DFT results

Q: What does rev-vdW-DF2 give for an Ag substitutional on Hf in rock-salt HfN (Fm-3m) (1 in 27) (remark: doubtful)?
A: The density of states N(E) averaged over approximately EF ± 0.4 eV is 0.260 states/eV per atom.

Task: estimate the r2SCAN result for a Ge substitutional on Ga in GaAl2P3 (P31m) (1 in 6).
Answer: lattice constant a 6.699 Å, cell length c 6.341 Å, average distance from the dopant site to its 4 nearest neighbors 2.409 Å and ΔV/V (per-atom volumes) 0.292 %

Q: What does PET-OMAD-S (machine-learned potential) give for Nb2W6Mo3 (C2/m) (remark: without LO-TO splitting)?
A: The highest-frequency Γ mode without LO–TO splitting is 243 cm-1.

Q: What does r2SCAN+rVV10 give for a Pt substitutional on Sb (site 1 of 2) in trigonal GeSb4Te7 (1 in 16)?
A: The net magnetic moment of the simulation cell (spin only) is 1 Bohr magnetons and the highest spin magnetic moment among all atomic sites is 0.266 Bohr magnetons.

Task: estimate the HISS result for the (110) face of HfRuSb (F-43m) (4.4 Å film).
Answer: calculated VBM–CBM gap 0.00 eV

Task: estimate the PBEsol result for the (101) face of KMnCl3 (P4/mbm) (8.1 Å film) (remark: not the ground state).
Answer: net spin moment 1.00 Bohr magnetons per atom

Q: What does PBEsol give for ZnCdSi2As4 (I-4)?
A: The hole effective mass (harmonic mean over directions) is 0.150 m_e, the alloy formation enthalpy from the I-42d parent compounds ZnSiAs2 and CdSiAs2 is 9.119 meV atom⁻¹, the polycrystalline shear modulus in the Voigt-Reuss-Hill approximation is 37.52 GPa, the E_VRH is 95.70 GPa, the highest Gamma-point phonon wavenumber of the calculated cell is 389.6 cm-1 and the νH is 0.275.

Task: estimate the MACE-MPA-0+D3(BJ) (machine-learned potential) result for CsRbK4O2Cl2 (P4/m).
Answer: atomic volume 28.6 Å^3/atom